Simulation summary

According to r2SCAN+rVV10, one Kr atom in amorphous SiO2 (at one cell's bottleneck, in a ring of 9 Si and 9 O atoms, centred 2.18 Å from the nearest atom of the undisturbed glass, closest contact Kr to O 2.70 Å, at the transition state) (remark: a learned potential made the glass) has a Bader topological charge of Kr of 0.02 e, a Δr_max of the host atoms of 0.58 angstrom and a glass strain energy of 0.87 eV. At the r2SCAN+rVV10 level, one Kr atom in amorphous Si3N4 (at one cell's bottleneck, in a ring of 7 Si and 7 N atoms, centred 1.59 Å from the nearest atom of the undisturbed glass, closest contact Kr to N 2.48 Å, at the transition state) (remark: a learned potential made the glass; bonds of the glass change) shows a Bader topological charge of Kr of -0.02 e, a Δr_max of the host atoms of 1.96 angstrom, a glass strain energy of 7.06 eV and a strain energy remaining after removal of the gas of 3.66 eV. According to r2SCAN+rVV10, one Kr atom in SiO2 glass with six Si atoms per OH group (represented by Si36O75H6) (guest at the saddle point, in the migration bottleneck of one glass model, centred 0.87 Å from the nearest atom before gas insertion, tightest contact Kr to H 2.74 Å) (remark: the glass is a bond-switching model) has a Bader topological charge of Kr of 0.02 e, a Δr_max of the host atoms of 3.18 angstrom and a glass strain energy of 0.87 eV. According to r2SCAN+rVV10, one Kr atom in amorphous HfSiO4 (at one cell's bottleneck, in a ring of 3 Hf, 4 Si and 7 O atoms, centred 1.94 Å from the nearest atom of the undisturbed glass, closest contact Kr to O 2.53 Å, at the transition state) (remark: a learned potential made the glass; bonds of the glass change) has a Bader topological charge of Kr of 0.03 e, a Δr_max of the host atoms of 0.91 angstrom and a glass strain energy of 1.55 eV. According to r2SCAN+rVV10, one Kr atom in fluorinated silica glass (SiOF) at 7 at.% F (simulated as Si36F8O68) (TS, bottleneck of a single cell, ring of 11 Si + 11 O, center 1.65 Å from nearest unperturbed host atom, min. contact Kr–F 2.71 Å) (remark: the glass is a bond-switching model) has a Bader topological charge of Kr of 0.03 e, a Δr_max of the host atoms of 1.09 angstrom and a glass strain energy of 0.75 eV. At the r2SCAN+rVV10 level, one Kr atom in hydrogenated amorphous silicon carbon nitride (SiCN:H) with 21 at.% H (model composition Si46N32C26H28) (most stable site in a single supercell, center 2.36 Å from the nearest unperturbed host atom, shortest guest–host distance d(Kr–H) = 2.42 Å, static) (remark: the glass is a bond-switching model; bonds of the glass change; counted from a lower form of the glass) shows a Bader topological charge of Kr of 0.01 e, a Δr_max of the host atoms of 0.57 angstrom and a glass strain energy of 0.01 eV.